Calculated properties

Calculations on the reaction [C8H17O3P]H* + Hf(NMe2)4 → [C8H17O3P]Hf(NMe2)3* + HNMe2 (Hf(NMe2)4 = tetrakis(dimethylamido)hafnium) at a full inhibitor layer of octylphosphonic acid (bound by OctPO3H2 + OH* → PC8H17O3* + H* + H2O; 5.0 per nm²) on amorphous HfO2 with 6.7 OH per nm² (1.19 nm² cell, gas at 10 Pa) with transition-state theory on r2SCAN+rVV10 (remark: not checked against measurements; from a constrained structure, not a true saddle; one patch of a glass that a learned potential made; the reference layer relaxed to a lower form; with estimated vibrations) yield an Arrhenius activation energy of the reaction from the adsorbed state at 250 °C of 7.11 eV, a log10 of the attempt frequency for reaction from the adsorbed state in s⁻¹ at 250 °C of 7.5, a lg(k/s⁻¹) for the reaction starting from the adsorbed state, 250 °C of -61.0 and a log10 of the reaction probability per surface collision at 250 °C of -75.5.

Calculations on bis(ethylcyclopentadienyl)manganese adsorbed on pristine (100) surface of TiN (cell footprint 1.16 nm²) with RPBE//r2SCAN+rVV10 (remark: not checked against measurements; crowded by its periodic images; the adsorbed molecule has a nearly broken bond; the gas's spin state is unsure) yield a molecular ΔE_ads (negative for binding) of 0.62 eV.

With transition-state theory on rev-vdW-DF2//r2SCAN+rVV10, we obtain for the reaction Ru(EtCp)2 → Ru(EtCp)* + EtCp* (Ru(EtCp)2 = bis(ethylcyclopentadienyl)ruthenium) at a full inhibitor layer of butylsilane (bound by SiH3(nBu) → SiC4H11* + ½ H2; 6.1 per nm²) on bare Cu(111) (1.48 nm² cell, gas at 10 Pa) (remark: not checked against measurements; a surface atom is drawn up, over an unknown barrier; from a constrained structure, not a true saddle; its electronic state is in doubt; the final products' energy is unknown; with estimated vibrations) a base-10 logarithm of the per-site net rate in s⁻¹ at 150 °C, assuming no competing reactions of -57.4, a base-10 logarithm of the per-site net rate in s⁻¹ at 250 °C, assuming no competing reactions of -46.5 and a base-10 logarithm of the per-site net rate in s⁻¹ at 350 °C, assuming no competing reactions of -39.1.

Calculations on the reaction C7H5O2* + H* → C6H6 + CO2* at a full inhibitor layer of benzoic acid (bound by PhCOOH + OH* → C7H5O2* + H2O; 0.7 per nm²) on methylated amorphous SiO2 with 2.8 Si-CH3/nm² and 1.4 OH/nm² (model of SiOCH) (cell footprint 1.45 nm²) with HSE06-D3(BJ)//r2SCAN+rVV10 (remark: r2SCAN+rVV10 missed its lab check on layers' densities and losses; one patch of a glass that a learned potential made; the slab may have a lower form) yield a reaction energy including product desorption of 2.57 eV.

Calculations on (cyclopentadienyl)tris(dimethylamido)hafnium adsorbed on a full inhibitor layer of 1-octanethiol (bound by OctSH → C8H17S* + ½ H2; 5.7 per nm²) on pristine Ru(0001) (cell footprint 1.57 nm²) with r2SCAN+rVV10 (remark: not checked against measurements) yield a molecular ΔE_ads (negative for binding) of -0.52 eV.

With r2SCAN+rVV10, we obtain for HfCl4 adsorbed on a full inhibitor layer of CF3C2H4SH (bound by CF3C2H4SH → C3H4SF3* + ½ H2; 6.1 per nm²) on pristine W(110) (cell footprint 1.48 nm²) a shortest distance from the molecule's Cl to an inhibitor's F of 3.29 angstrom, a height of the precursor Hf atom above the topmost heavy atom of the undisturbed layer of 3.0 angstrom and a net Bader charge on the adsorbed molecule of 0.03 e.

With rev-vdW-DF2//r2SCAN+rVV10, we obtain for the reaction Cl* + HfCp(NMe2)3 → NMe2* + Hf(C5H5)Cl(NMe2)2 (HfCp(NMe2)3 = (cyclopentadienyl)tris(dimethylamido)hafnium) on Cl- and NH-capped β-Si3N4(0001) (6.0 and 6.0 sites/nm², respectively) (cell footprint 1.50 nm²) (remark: r2SCAN+rVV10 missed its lab check on barriers) an ETS − EIS, with the adsorbed state as initial state (IS) of 2.68 eV and an apparent activation energy relative to the separated reactants of 2.15 eV.

Calculations on the reaction Si3H8 → SiH(SiH3)2* + H* (with one of the surface's OH pulled off it and onto the Si in the product's settled form, so that the unit has no bond to the surface) on amorphous Al2O3 with 7.2×10¹⁴ OH/cm² (cell footprint 1.11 nm²) with rev-vdW-DF2//r2SCAN+rVV10 (remark: not checked against measurements; a product has no bond to the surface, and might desorb; one patch of a glass that a learned potential made; the slab has a lower form) yield an energy of the adsorbed products relative to the separated reactants, with surface annealing of -0.18 eV.